DFT results

Compound  Symmetry  Case  Method  Formation energy [eV atom⁻¹]  lab value
Tl$_2$GeTe$_3$  Pnma, no. 62  -  r2SCAN+rVV10  -0.25  -
Fe$_5$CoP$_2$  C2, no. 5  -  DFT (PBE)  -0.36  -
Mg$_2$HgSb$_2$  P3m1, no. 156  -  r2SCAN+rVV10  -0.26  -
La$_3$Y$_3$FeSb$_2$  P$\bar{6}$2m, no. 189  -  r2SCAN meta-GGA  -0.69  -
LuBiO$_4$  I$\bar{4}$m2, no. 119  -  HSE06 hybrid DFT  -1.94  -
FeSi-type OsSi  P2$_1$3, no. 198  -  r2SCAN+rVV10  -0.37  formation enthalpy -65.2 kJ/mol, or -0.338 eV/atom (298 K)
CaBi$_6$Zr$_6$F$_{44}$  F$\bar{4}$3m, no. 216  -  PBE0  -3.29  -
CrAl$_2$  I4/mmm, no. 139  no spin  r2SCAN meta-GGA  0.09  -
G-phase Ti$_6$Ni$_{16}$Si$_7$  -  -  r2SCAN meta-GGA  -0.72  -
Co$_2$InTe$_3$  I$\bar{4}$m2, no. 119  -  r2SCAN meta-GGA  -0.14  -
Ca$_2$MnSbO$_6$  P$\bar{1}$, no. 2  -  r2SCAN+U+rVV10  -2.56  -
LuTi$_5$Al$_3$  P$\bar{6}$m2, no. 187  -  r2SCAN meta-GGA  -0.28  -
SiBr$_2$  R$\bar{3}$, no. 148  -  r2SCAN+D4  -0.70  -
Ba$_3$Ag$_2$AuBi$_3$  P$\bar{6}$2m, no. 189  -  r2SCAN meta-GGA  -0.84  -
Ba2AuAlGe2  Imm2  -  DFT (PBE)  -0.59  -
Na$_2$NiCl$_6$  Fm$\bar{3}$m, no. 225  -  DFT (PBE)  -1.01  -